Calculated properties

Within r2SCAN+rVV10, RbHgSiTe3 in C2/m is found to have a computed spin-orbit-corrected direct band-gap energy of 1.05 eV.

Within r2SCAN+rVV10, C10H18Cl4CuN4 in P-1 is found to have a C 2p electron count per atom (filled states) of 2.9, a carbon 2p band centre (filled states only, valence band top at zero) of -4.96 eV, a Cl 3p electron count per atom (filled states) of 5.6 and a chlorine 3p band centre (filled states only, valence band top at zero) of -1.58 eV.

HoNiGe in Pnma was studied in r²SCAN, where its absorption cross section per unit volume of a small sphere in water from 400 to 700 nm equals 16 μm²/μm³ and its absorption cross section per unit volume of a small sphere in water from 700 to 1350 nm equals 7.1 μm²/μm³.

K2TlBiF6 in R3 was studied in r²SCAN, where its heat of formation equals -2.61 eV atom⁻¹.

Within r²SCAN, Mg8Cu2In in C2/m is found to have an ε″ (interband, 0.5 eV) of 146, an ε″ (interband, 0.75 eV) of 89, an ε″ (interband, 1 eV) of 54, an ε″ (interband, 1.25 eV) of 41, an ε″ (interband, 1.5 eV) of 27 and an ε″ (interband, 2 eV) of 14.

Within r2SCAN+U, Mn2O3F in Cmcm is found to have a V/N of 10.0 Å^3/atom.

CsKRe2O8 in R-3m was studied in r²SCAN, where its hole effective mass in the ab plane equals 7.9 m0 and its m_h* along c equals 3.5 m0.

Within r²SCAN, Pd2GaTe in P21/c is found to have a V_zz(Ga) of -5.12 ×10²¹ V/m², a Ga-site field-gradient asymmetry parameter of 0.68, a Ga quadrupolar coupling magnitude of 21.2 MHz, a highest NQR transition frequency for Ga of 11.4 MHz, a V_zz(Te) of 15.3 ×10²¹ V/m² and a Te-site field-gradient asymmetry parameter of 0.38.

Within r2SCAN+U, CoGa2O4 in P4_122 is found to have a shortest Ga–O distance of 1.86 Å and a shortest Co–O distance of 2.07 Å.

Ba2GaN in Pnma was studied in HSE, where its computed electronic band gap equals 0.00 eV.

Y2Ru12Si7 in P-6 was studied in r²SCAN, where its heat of formation equals -0.61 eV atom⁻¹.

MgRhF6 in R-3 was studied in r2SCAN shifted to the HSE06 gap, where its computed offset of the absorption onset above the band gap equals 0.13 eV, its lowest photon energy with direct absorption coefficient α_dir ≥ 10 μm⁻¹ equals 2.32 eV, its direct-transition absorption coefficient α(589 nm) equals 0.00 per μm and its ideal solar cell efficiency for a 0.5 μm thick absorber with direct absorption only equals 7.1 %.

TlTaH2Cl8 in P-1 was studied in r2SCAN+rVV10, where its V_zz(H) equals 2.16 ×10²¹ V/m², its H-site field-gradient asymmetry parameter equals 0.02, its H quadrupolar coupling magnitude equals 0.149 MHz and its highest NQR transition frequency for H equals 0.113 MHz.

Within r²SCAN, CsRuIO6 in P312 is found to have a Ru-site μ_spin magnitude (incl. SOC) of 1.14 μ_B and a spin contribution to the total magnetic moment with SOC of 2.00 μB per formula unit.

Within r2SCAN+U, Ag3MnF6 in P21/c is found to have an effective mass of electrons of 4.80 m0.

Within r2SCAN+U, Rb2NaVF6 in R-3m is found to have a Rb 4p electron count per atom (filled states) of 6.0, a rubidium 4p band centre (filled states only, valence band top at zero) of -9.96 eV, a V 3d electron count per atom (filled states) of 2.9, a vanadium 3d band centre (filled states only, valence band top at zero) of -2.39 eV, a F 2p electron count per atom (filled states) of 5.7 and a fluorine 2p band centre (filled states only, valence band top at zero) of -4.51 eV.

Ba2MnTiO6 in R-3m was studied in r2SCAN+U, where its maximum spin moment within an atomic sphere equals 2.65 μ_B.

Within r²SCAN, Pd3Cu3In2 in Pmmm is found to have an In 5p electron count per atom (filled states) of 2.2 and an occupied In 5p band centre relative to E_F of -4.06 eV.

Pd2Au5Zn5 in C2/m was studied in r²SCAN, where its 450 nm reflectance equals 51 %, its 550 nm reflectance equals 60 %, its 633 nm reflectance equals 76 % and its 650 nm reflectance equals 79 %.

Within r²SCAN, TiNiRuIr in Pmmm is found to have an average Ti Bader charge of 1.53 e, an average Ni Bader charge of -0.15 e, an average Ru Bader charge of -0.39 e and an average Ir Bader charge of -0.99 e.

Within r2SCAN shifted to the HSE06 gap, Sr2Ir3O8 in C2/m is found to have a RI (long-wavelength limit) of 2.86, an ε_∞ of 8.19, a n at 589 nm of 1.84, an optical anisotropy Δn in the long-wavelength limit of 1.309, a birefringence Δn at 589 nm of 0.480 and a lowest photon energy with direct absorption coefficient α_dir ≥ 1 μm⁻¹ of 1.52 eV.

Within r2SCAN+rVV10 shifted to the HSE06 gap, KNH2SeO3 in P2_1/c is found to have a refractive index at 39° from [001] at a wavelength of 589 nm of 1.62, a refractive index for 589 nm light polarised at an angle of 46° to the a-axis of 1.66 and a refractive index along the b axis at 589 nm of 1.66.

MnPt3Zn2 in P4/mmm was studied in r²SCAN, where its average Mn Bader charge equals 0.99 e, its average Pt Bader charge equals -0.77 e and its average Zn Bader charge equals 0.65 e.

Within r2SCAN shifted to the HSE06 gap, PuS2O9 in P-1 is found to have an index of refraction at 14° to the b-axis for a wavelength of 589 nm of 1.72, a refractive index at 38° from [001] at a wavelength of 589 nm of 1.75 and a refractive index for 589 nm light polarised at an angle of 44° to the a-axis of 1.85.

Y3InSe6 in Cmc2_1 was studied in r2SCAN+rVV10, where its effective mass of electrons equals 0.80 m0.

Within r²SCAN, Fe5IrPt2 in I4/mmm is found to have an Ir-site μ_spin magnitude (incl. SOC) of 0.83 μ_B, a Pt-site μ_spin magnitude (incl. SOC) of 0.45 μ_B and a spin contribution to the total magnetic moment with SOC of 17.18 μB per formula unit.

W5Mo6Al in Immm was studied in r²SCAN, where its heat of formation equals -0.02 eV atom⁻¹.

Within r2SCAN shifted to the HSE06 gap, CmSeCl in Pnma is found to have a refractive index n_a at 589 nm of 2.83, a refractive index along the b axis at 589 nm of 2.86 and a refractive index along the c axis at 589 nm of 2.73.

Within HSE, C13H16F3NO in P-1 is found to have a computed direct gap E_g^dir of 4.95 eV and a computed band gap with SOC of 4.95 eV.

Within r²SCAN, MgTi5N6 in C2/m is found to have a bare intraband plasma frequency ħω_p of 5.18 eV, a smallest eigenvalue of the unscreened plasma frequency tensor of 4.20 eV, an energy of the lowest-lying plasmon of 12.01 eV, a plasmonic figure of merit −ε′/ε″ at 633 nm of 1.8, a total solar absorptance of an opaque surface of 38 % and a light transmittance τ_v of a 10 nm layer of 75 %.

Y8P3Te4Se in R-3m was studied in r2SCAN+rVV10, where its V_zz(P) equals -0.24 ×10²¹ V/m², its P-site field-gradient asymmetry parameter equals 0.34, its V_zz(Se) equals -0.45 ×10²¹ V/m² and its Se-site field-gradient asymmetry parameter equals 0.00.

Within r2SCAN+rVV10, C12H11NO4 in P-1 is found to have a V/N of 9.1 Å^3/atom.